DFT results

We ran r2SCAN on TiTaAlN in P-6m2 and found that its E_f is -1.04 eV/atom. When Ni5Cu6 in C2/m is calculated with r2SCAN (remark: doubtful: it includes the strain energy of another functional's geometry), the E_f is 0.05 eV/atom. We ran LDA on InGa3Al4Sb4As4 in P1 (remark: doubtful: it includes the strain energy of another functional's geometry) and found that its E_f is -0.23 eV/atom. We ran r2SCAN on Sr2Ca2Mg2P2BiSb in Cm and found that its E_f is -1.13 eV/atom. We ran r2SCAN on tetragonal potassium manganese chloride in #127 (remark: not the ground state) and found that its E_f is -1.88 eV/atom. Experimentally, KMnCl3 (phase not stated) has a formation enthalpy of -223.4 kcal/mol (298 K, solution calorimetry). When monoclinic InGaAl3Sb5 in #8 is calculated with PET-MAD-S 1.6 (machine-learned potential), the E_f is -0.24 eV/atom. We ran PBEsol on triclinic Sc4Si3GeO14 in #1 and found that its E_f is -3.10 eV/atom. When orthorhombic Ru2In3Pb in #69 is calculated with PET-OMAD-S (machine-learned potential), the E_f is 0.07 eV/atom.